compound, space group, system, method, remark, result, lab value
Ru-Ni compound Ru2Ni, "I4/mmm, #139", -, r2SCAN meta-GGA, -, ρ(300 K) 12.2 μΩ cm, -
Mg-La-Ag compound Mg2La3Ag, "P4/mmm, #123", -, r2SCAN meta-GGA, -, crystal density 5.268 g/cm3; mean nearest-neighbour (NN) spacing 3.366 Å; lattice parameter a 3.942 Å; c-axis length 11.62 Å; average first-shell bond length around the La site 3.564 Å, -
Ba2Ga2O5 (barium gallium oxide), "Imma, #74", -, DFT (PBEsol), without LO-TO splitting, highest-frequency Γ mode without LO–TO splitting 849 cm-1, -
SnB2ZrS3O3, P1, on the lattice of PbB2ZrS3O3, DFT (PBEsol), -, ε(0) 17.0, -
Hf5Au, Cmmm, -, HSE06 hybrid DFT, -, DOS within ~0.2 eV of E_F 0.778 states/eV per atom, -
KIrTe2 (potassium iridium telluride), "P63/mmc, #194", -, vdW-DF3-opt2, -, reciprocal of the direction-averaged inverse hole effective mass 0.740 mₑ, -
KLiSe (potassium lithium selenide), "P4/nmm, #129", -, DFT (PBEsol), -, G_H 16.33 GPa; E_Hill 40.67 GPa; c11 53.87 GPa; c12 9.93 GPa; c13 18.08 GPa, -
Sr2Cd2SiGe, P4mm, -, HSE06 hybrid DFT, without LO-TO splitting, highest-frequency Γ mode without LO–TO splitting 225 cm-1, -
PdSiGe, "Pmn21, #31", -, PET-OMat-S (machine-learned potential), -, G_H 34.60 GPa; E_Hill 94.13 GPa; ν (Hill average) 0.360; v_L (polycrystal) 4.858 km/s; aggregate shear-wave velocity V_S 2.271 km/s; Debye temperature (elastic) 295.5 K, -
Ta-Al compound Ta3Al5, "Cmmm, #65", -, DFT (PBEsol), -, Debye temperature (elastic) 381.5 K, -
MnPd2In, Fm-3m, -1.5% biaxial strain in the (001) plane, WC, -, DOS within ~0.2 eV of E_F 0.493 states/eV per atom; Fermi velocity averaged over the Fermi surface 6.823 10⁵ m/s; near-E_F spin polarization -23.12 %; highest spin moment of any atom 3.963 μ_B, "unstrained MnPd2In (cubic, Fm-3m): ordered moment 4.3 μB (for Mn, 4.2 K)"
Pb3SnTe4, C2/m, -, GAM, -, G_H 20.31 GPa; E_Hill 49.74 GPa; ν (Hill average) 0.225; v_L (polycrystal) 2.899 km/s; aggregate shear-wave velocity V_S 1.728 km/s, -
Mo2C, P-3m1, -, DFT-LDA, -, frequency of the lowest Γ-point optical mode (negative values denote imaginary frequencies) 204.7 cm-1, -
Rb4I3BrF4, "Amm2, #38", +0.5% axial strain in the [001] direction, WC, -, E_strain 0.139 meV atom⁻¹; uniaxial stress (tension positive) 0.314 GPa, -
ordered Hg0.2Zn0.8Te, "R3m, #160", +3% axial strain in the [1-100] direction, DFT (PBEsol), -, E_strain 4.636 meV atom⁻¹; uniaxial stress (tension positive) 1.718 GPa, -
Pt-Ag compound PtAg5, "P4/mmm, #123", -, rSCAN, -, DOS within ~0.2 eV of E_F 0.310 states/eV per atom, -
ordered RbLiS0.5Se0.5, "P4mm, #99", -, DFT (PBEsol), -, computed VBM–CBM gap 2.59 eV, -
La-Au-Al compound LaAuAl, "Imm2, #44", -, optB88-vdW, -, DOS within ~0.4 eV of E_F 0.657 states/eV per atom, -
Au2CdGeSe2Te2, Fmm2, -, DFT (PBEsol), -, DOS within ~0.2 eV of E_F 0.140 states/eV per atom, -
Mo-Cu-Ga compound Mo2CuGa, "Pmmm, #47", -, optPBE-vdW, -, atomic volume 14.8 Å^3/atom, -
Nb-Mo compound NbMo2, "Fmmm, #69", -, DFT-LDA, without LO-TO splitting, highest-frequency Γ mode without LO–TO splitting 241 cm-1, -
Ta3Si4, I4/mmm, -, optPBE-vdW, -, atomic volume 15.6 Å^3/atom, -
Mg5CdTe3Se3, "Pmm2, #25", -, r2SCAN meta-GGA, -, formation energy -1.07 eV per atom, -
Zr4ZnInN2 (zirconium zinc indium nitride), "P-6m2, #187", lattice fixed to that of Ti4ZnInN2, r2SCAN meta-GGA, -, computed VBM–CBM gap 0.00 eV, -
nitrogen, "P63/mmc, #194", pressurized to 0.5 GPa, PBEsol+D3(BJ), -, frequency of the lowest Γ-point optical mode (negative values denote imaginary frequencies) -59.89 cm-1, -
ordered In1.5Al0.5NAs, "Cm, #8", lattice fixed to that of Ga3AlN2As2, DFT (PBEsol), without LO-TO splitting, highest-frequency Γ mode without LO–TO splitting 646 cm-1, -
Rb2PtS2 (rubidium platinum sulfide), "Immm, #71", -, DFT (PBEsol), without LO-TO splitting, highest-frequency Γ mode without LO–TO splitting 349 cm-1, -
Ta3MoO6 (tantalum molybdenum oxide), "R3, #146", -, LDA+U, -, DOS within ~0.2 eV of E_F 0.508 states/eV per atom, -
Ta-Nb-W-Ru compound Ta2NbWRu2, "Cmmm, #65", pressurized to 15 GPa, MACE-MPA-0 (machine-learned potential), -, atomic volume 15.5 Å^3/atom, -
LuScIn, P4/nmm, -, vdW-DF-cx, doubtful: it includes the strain energy of another functional's geometry, formation energy -0.30 eV per atom, -
Ba2FeO2F2, I4/mmm, on the lattice of Sr2FeO2F2, r2SCAN-L, -, DOS within ~0.2 eV of E_F 0.271 states/eV per atom; near-E_F spin polarization -75.54 %; highest spin moment of any atom 3.210 μ_B, -
BaSrCoPdN, "Imma, #74", -, HSE06 hybrid DFT, -, DOS within ~0.4 eV of E_F 0.326 states/eV per atom; maximum zone-centre vibrational frequency of the computational cell 818.7 cm-1, -